{"formula": "Zn3Si3WO12", "sg": "R3", "case": "Ga-on-Si substitution, 1 in 6", "xc": "r2SCAN+rVV10", "cell spin magnetic moment [μ_B]": 1, "maximum spin magnetic moment on a single atom [μ_B]": 0.531}
{"formula": "H6AlO4Br", "sg": "C2/c", "case": "S-on-Br substitution, 1 in 4", "xc": "BEEF-vdW", "cell spin magnetic moment [μ_B]": 1, "maximum spin magnetic moment on a single atom [μ_B]": 0.529}
{"formula": "Lu2GeSiO7", "sg": "Cm", "case": "neutral interstitial Cu, 33-atom cell", "xc": "BEEF-vdW", "cell spin magnetic moment [μ_B]": 0.999, "maximum spin magnetic moment on a single atom [μ_B]": 0.225}
{"formula": "VFe4AlSi2", "sg": "R-3m", "case": "Mo-on-vanadium substitution, 1 in 4", "xc": "PBEsol+SOC", "remark": "doubtful: the moment doesn't fit the electron count, so bands are partly filled on this k-mesh", "cell spin magnetic moment [μ_B]": 0.845, "maximum spin magnetic moment on a single atom [μ_B]": 0.098, "largest single-atom μ_orb (magnitude) [μ_B]": 0.001}
{"formula": "Ba5Co5O14", "sg": "P-3m1", "case": "F-on-O substitution (site 1 of 3), 1 in 14", "xc": "WC", "cell spin magnetic moment [μ_B]": 10, "maximum spin magnetic moment on a single atom [μ_B]": 2.649}
{"formula": "Zr3S4Se2", "sg": "P-3m1", "case": "neutral Zr vacancy (next to 6 S), 36-atom cell", "xc": "r2SCAN meta-GGA", "remark": "doubtful: the moment doesn't fit the electron count, so bands are partly filled on this k-mesh", "cell spin magnetic moment [μ_B]": 3, "maximum spin magnetic moment on a single atom [μ_B]": 0.442}
{"formula": "AgPbAsS3", "sg": "P21/c", "case": "Cl substituting for S (3-fold site), 1 in 12", "xc": "r2SCAN+rVV10", "remark": "doubtful", "cell spin magnetic moment [μ_B]": 0.500, "maximum spin magnetic moment on a single atom [μ_B]": 0.129}
{"formula": "kyanite (Al2SiO5)", "sg": "P-1", "case": "Zn substituting for Al (site 2 of 4), 1 in 8", "xc": "r2SCAN meta-GGA", "cell spin magnetic moment [μ_B]": 1, "maximum spin magnetic moment on a single atom [μ_B]": 0.323}